Calculated properties

Formula  Case  Theory  Remark  Activation energy from the adsorbed state [eV]  TS energy relative to separated reactants [eV]  Transition-state energy relative to the adsorbed products [eV]  Maximum energy climb along the path through desorption, from any state to a later one [eV]
fluorinated β-Ga2O3(010), with 11.6 F per nm²  ligand transfer F* + HBr → Br* + HF, which hands Br to a top Ga atom (originally bonded to 3 F and 2 O), 1.37 nm² cell  HSE06-D3(BJ)//r²SCAN+rVV10  r2SCAN+rVV10 missed its lab check on barriers; the barrier may be largely the molecule's release from another site; the surface is metastable, as it has a lower form  0.05  -0.62  1.06  0.89